Calculated properties

* monoclinic Hf3Ta2S2Se8 (#8), neutral V_Ta center (next to 1 S and 5 Se), 30-atom simulation cell: rVV10 (remark: doubtful: it relaxed to a cell whose proportions differ from the given one's by over 8%) density of states within about 0.4 eV of the Fermi level 0.281 states/eV per atom
* hexagonal UCuSb (#194), Zr_U center, 1 out of 12: DFT (LDA) density of states within about 0.4 eV of the Fermi level 1.638 states/eV per atom, spin polarisation near the Fermi level 21.81 %, net spin moment of the cell 18.45 μB, largest spin moment on one atom 1.814 μB
* triclinic WVS2Se2 (#1), Bi_S center (site 4 of 4), 1 out of 8: DFT (LDA) (remark: doubtful: the cells may differ in a second way, such as a distortion that only some of them made, so their differences needn't come from the stated change) density of states within about 0.4 eV of the Fermi level 0.546 states/eV per atom
* Cs2NaYbCl6 (Fm-3m), Sr substituting for Na, 1 in 4: DFT-PBEsol (remark: doubtful) density of states within about 0.4 eV of the Fermi level 1.873 states/eV per atom
* trigonal Pt4SSe7 (#156): r2SCAN+D3(BJ) density of states within about 0.4 eV of the Fermi level 0.182 states/eV per atom
* monoclinic W3Mo (#12), neutral V_W center (site 3 of 3), 32-atom simulation cell: AM05 density of states within about 0.4 eV of the Fermi level 0.526 states/eV per atom
* B1 CdTe: DFT-PBEsol density of states within about 0.4 eV of the Fermi level 0.492 states/eV per atom
* orthorhombic La2IrIn8 (#65): HSEsol density of states within about 0.4 eV of the Fermi level 0.335 states/eV per atom
* tetragonal CoCu2Al2 (#107), Mn_Co center, 1 out of 5: DFT-HSE06 density of states within about 0.4 eV of the Fermi level 0.234 states/eV per atom, spin polarisation near the Fermi level -24.47 %, net spin moment of the cell 9.047 μB, largest spin moment on one atom 3.916 μB
* La2Ni3P4 (P-4m2), Co substituting for Ni (site 3 of 3), 1 in 12: r2SCAN+rVV10 density of states within about 0.4 eV of the Fermi level 0.426 states/eV per atom
* Ta5WC6 (C2/m): r2SCAN+SOC density of states within about 0.4 eV of the Fermi level 0.329 states/eV per atom
* monoclinic RuPt (#12), Ni_Pt center, 1 out of 18: DFT-HSE06 density of states within about 0.4 eV of the Fermi level 0.756 states/eV per atom
* Au4Ag3Bi (Pmma), neutral Au-on-Ag antisite (site 1 of 3), 32-atom cell: r2SCAN+SOC (remark: doubtful) density of states within about 0.4 eV of the Fermi level 0.277 states/eV per atom
* hexagonal Mg5Ni (#189): HSE12 density of states within about 0.4 eV of the Fermi level 0.305 states/eV per atom
* tetragonal Mn3Fe3PtCo (#99): DFT-r2SCAN density of states within about 0.4 eV of the Fermi level 0.704 states/eV per atom, spin polarisation near the Fermi level -58.77 %, largest spin moment on one atom 3.755 μB
* Ba8Rh2AsP (P-1): DFT-PBEsol density of states within about 0.4 eV of the Fermi level 0.707 states/eV per atom, energy of mixing from Ba4RhP and Ba4RhAs in the C2/m structure 0.569 meV/atom
* trigonal Ti2TaAlC2 (#164): DFT-PBEsol density of states within about 0.4 eV of the Fermi level 0.338 states/eV per atom, shear modulus (Hill average) 141.5 GPa, Young's modulus (Hill average) 339.1 GPa, elastic constant C11 381.9 GPa, elastic constant C12 86.52 GPa, elastic constant C13 104.8 GPa
* cubic Cu4ZnSn (#216): MS-PBEl density of states within about 0.4 eV of the Fermi level 0.255 states/eV per atom
* triclinic In5AlAs6 (#2): DFT (LDA) density of states within about 0.4 eV of the Fermi level 0.496 states/eV per atom
* rhombohedral Hf2InC (#160), Ti_Hf center (site 1 of 2), 1 out of 14: DFT-PBEsol density of states within about 0.4 eV of the Fermi level 0.316 states/eV per atom
* tetragonal Cr5MnSi2 (#115), neutral V_Cr center (site 1 of 2), 32-atom simulation cell: DFT-r2SCAN (remark: doubtful) density of states within about 0.4 eV of the Fermi level 0.689 states/eV per atom, spin polarisation near the Fermi level 8.32 %, net spin moment of the cell 3.764 μB, largest spin moment on one atom 2.666 μB
* rhombohedral KLi6IrO6 (#166): DFT (LDA) density of states within about 0.4 eV of the Fermi level 0.335 states/eV per atom, spin polarisation near the Fermi level -56.93 %, largest spin moment on one atom 1.077 μB
* Sc5Rh4Sn (P4/mmm), neutral Sn-on-Rh antisite (site 2 of 2), 40-atom cell: DFT-r2SCAN density of states within about 0.4 eV of the Fermi level 0.451 states/eV per atom
* Hf6CuTe2 (P-62m): DFT-r2SCAN density of states within about 0.4 eV of the Fermi level 0.515 states/eV per atom
* orthorhombic Ba7Al4Ge9 (#42), neutral V_Ba center (13-fold site), 40-atom simulation cell: HISS density of states within about 0.4 eV of the Fermi level 0.218 states/eV per atom
* orthorhombic RhNi5In3Sn3 (#25), neutral V_Sn center (next to 3 In, 4 Ni and 2 Rh), 24-atom simulation cell: DFT-r2SCAN density of states within about 0.4 eV of the Fermi level 0.502 states/eV per atom
* monoclinic La2AgF8 (#12), Ca_La center, 1 out of 6: DFT-PBEsol density of states within about 0.4 eV of the Fermi level 0.223 states/eV per atom
* orthorhombic Ta2MoVS8 (#25), neutral S_Ta center (site 1 of 2), 24-atom simulation cell: rVV10 density of states within about 0.4 eV of the Fermi level 0.429 states/eV per atom, spin polarisation near the Fermi level -15.20 %, net spin moment of the cell 3.129 μB, largest spin moment on one atom 1.045 μB
* monoclinic SrCaN4 (#5), Ba_Sr center, 1 out of 4: optB88-vdW density of states within about 0.4 eV of the Fermi level 0.454 states/eV per atom
* tetragonal Cs2NbClI5 (#107): DFT-r2SCAN density of states within about 0.4 eV of the Fermi level 0.792 states/eV per atom
* tetragonal RuCoNi2Al4 (#123): OFR2 density of states within about 0.4 eV of the Fermi level 0.339 states/eV per atom, spin polarisation near the Fermi level 5.15 %, largest spin moment on one atom 0.798 μB
* cubic CrRu2Sn (#225): DFT-PBEsol (remark: not the ground state) density of states within about 0.4 eV of the Fermi level 0.571 states/eV per atom, spin polarisation near the Fermi level 85.49 %, largest spin moment on one atom 2.265 μB, magnetocrystalline anisotropy (positive for an easy axis) 0.000 meV/atom, magnetocrystalline anisotropy per volume (positive for an easy axis) 0.000 MJ/m³, orbital moment of the most magnetic element -0.002 μB